{"compound": "alpha-quartz SiO₂(0001) slab", "space_group": "P3₁21, #152", "system": "t_film = 9.1 Å", "method": "PBE", "remark": "doubtful: it includes the strain energy of another functional's geometry", "surface energy per unit area [J m⁻²]": 2.29, "observed": "SiO2 (quartz, P3121): mean surface energy 0.78 J/m² (powder)"}
{"compound": "Pt2S2SeTe", "space_group": "Cm", "system": "(010) surface, 3.8 Å film", "method": "PBE", "remark": "doubtful: it includes the strain energy of another functional's geometry", "surface energy per unit area [J m⁻²]": 0.66}